Computed values

| Crystal | Symmetry | Case | Method | Remark | Result | observed |
|---|---|---|---|---|---|---|
| In$_2$SnSTe$_2$ | P3m1 | - | SevenNet-0 (machine-learned potential) | - | formation energy -0.34 eV atom⁻¹ | - |
| MoS$_3$ | Imma | ε$_{biax}$ = -2% in the (001) plane | r2SCAN | without LO-TO splitting | top zone-centre optical mode 464 cm^-1 | - |
| AuCd-type NbPt | - | strained +3.6% in shear between [010] and [001] | HSE06 | - | computed band gap E$_g$ 0.00 eV | unstrained NbPt (phase not stated): band gap = 0 eV (a metal, no gap) |
| In6SbAs5 | Cm | - | r2SCAN+SOC | doubtful: it includes the strain energy of another functional's geometry | formation energy -0.22 eV atom⁻¹ | - |